crystal & space group & case & theory & remark & result \\
\hline
Au2Cu3InSn6 & R-3, rhombohedral & neutral In-on-Au antisite, supercell size: 24 atoms & r2SCAN+SOC & - & density of states within about 0.4 eV of the Fermi level 0.372 states/eV per atom \\
Y2CuZnAs2O2 & P-4m2 & neutral Zn vacancy, 32-atom cell & DFT (r2SCAN) & - & density of states within about 0.4 eV of the Fermi level 0.292 states/eV per atom \\
LaPt3Al2 & P6/mmm, hexagonal & neutral Al interstitial, supercell size: 36 atoms & hybrid DFT (HSE06) & - & density of states within about 0.4 eV of the Fermi level 0.313 states/eV per atom \\
NbTl2F4 & Fmmm, orthorhombic & - & BEEF-vdW & - & density of states within about 0.4 eV of the Fermi level 0.682 states/eV per atom \\
La2Pt4AuSn3 & P-4m2, tetragonal & neutral Sn monovacancy (5-fold site), supercell size: 30 atoms & HISS & - & density of states within about 0.4 eV of the Fermi level 0.438 states/eV per atom \\
PtPdNi2 & Cm & neutral Pd vacancy, 36-atom cell & DFT-PBEsol & doubtful: it relaxed to a cell whose proportions differ from the given one's by over 8% & density of states within about 0.4 eV of the Fermi level 1.509 states/eV per atom; spin polarisation near the Fermi level -57.12 %; net spin moment of the cell 18.42 μB; largest spin moment on one atom 0.854 μB \\
ZrTa3C4 & Pmmm, orthorhombic & Ti atom occupying a Zr lattice site, 1/4 substitution & DFT (r2SCAN) & - & density of states within about 0.4 eV of the Fermi level 0.312 states/eV per atom \\
Sn6Ge9Si & Cm, monoclinic & - & TPSS & - & density of states within about 0.4 eV of the Fermi level 0.129 states/eV per atom \\
Sc5Ga2Sn & Fmmm, orthorhombic & neutral Sc-on-Ga antisite, supercell size: 32 atoms & EV93 & - & density of states within about 0.4 eV of the Fermi level 1.123 states/eV per atom \\
Ta2W2S3Se5 & P3m1 & neutral S vacancy (site 2 of 3), 36-atom cell & rVV10 & - & density of states within about 0.4 eV of the Fermi level 0.396 states/eV per atom \\
Sr2Au3Zn4Sn & P-4m2, tetragonal & - & hybrid DFT (HSE06) & - & density of states within about 0.4 eV of the Fermi level 0.373 states/eV per atom \\
Hf5TiN6 & R32, rhombohedral & - & r2SCAN+rVV10 & - & density of states within about 0.4 eV of the Fermi level 0.266 states/eV per atom \\
Mo3RuIrPt & Amm2, orthorhombic & neutral Ru monovacancy (site 2 of 2), supercell size: 36 atoms & DFT-PBEsol & - & density of states within about 0.4 eV of the Fermi level 0.863 states/eV per atom \\
TaMoCN & P-3m1, trigonal & neutral Ta-on-Mo antisite, supercell size: 32 atoms & r2SCAN+rVV10 & - & density of states within about 0.4 eV of the Fermi level 0.283 states/eV per atom \\
CoNiSi & Pnma, orthorhombic & Mo atom occupying a Co lattice site, dopant: Mo, 12.5% & r2SCAN+rVV10 & - & density of states within about 0.4 eV of the Fermi level 0.803 states/eV per atom \\
InBi & P4/nmm, tetragonal & Y atom occupying an In lattice site, 1/16 substitution & DFT-PBEsol & - & density of states within about 0.4 eV of the Fermi level 0.422 states/eV per atom \\